As measured, SiC (hexagonal, P63mc) has a mean surface energy of 3 J/m². Within non-SCC DFTB (tight binding), a (1 0 0) slab of monoclinic silicon carbide (space group C2/m, no. 12) (14.9 Å thick film) is found to have a surface energy of 0.88 J/m². When Al0.5In0.5N (alloy, wurtzite, P63mc) is measured, the optical gap is 2.56 eV (film, sputtered on sapphire, degenerate n-type 10^20-10^21 cm-3, Burstein-Moss shifted). Within r2SCAN+D4, a neutral Al-on-In antisite defect in orthorhombic InAlN$_2$ (space group Pmn2$_1$, no. 31) (32-atom supercell) is found to have a calculated width of the largest electronic gap close to E$_F$ of 1.575 eV and a calculated electronic gap between occupied and empty levels of 1.575 eV. monoclinic ZrHf$_5$C$_5$N (space group Cm, no. 8) was studied in PBE, where its crystallographic density D$_x$ equals 11.71 g/cm³, its nearest-neighbor distance averaged over all atoms equals 2.303 Å, its cell length a equals 17.06 Å, its unit-cell edge length b equals 3.282 Å, its cell parameter along the c axis equals 5.683 Å and its ∠(a, c) of the conventional cell equals 109.5 degrees. Within AM05, a neutral Se-on-Mg antisite defect in trigonal MgZn$_2$S$_2$Se (space group P3m1, no. 156) (biaxial ε$_∥$ = +1.5%, (0001) plane in the ordered lattice's basis, cell size 24 atoms, μ$_i$ at pure-element values) (remark: doubtful: it includes the strain energy of another functional's geometry) is found to have an E$_{form}$ of 4.37 eV.